DFT results

According to HSE06, a complex of H at an interstitial site and Fe at an interstitial site in Si (charge +1, spin 1, about Cs symmetry, nucleus: Si with 1 H at 1.64 Å, 4 Si at 2.36 to 2.55 Å and 1 Fe at 2.44 Å, 2.44 Å from the atom with the most spin) (remark: the isotropic part lacks core polarization) has a smallest-magnitude principal value of the ²⁹Si hyperfine tensor of 18.7 MHz, a ²⁹Si A-tensor principal component of second-largest magnitude of 24.3 MHz and a largest-magnitude principal value of the ²⁹Si hyperfine tensor of 29.2 MHz.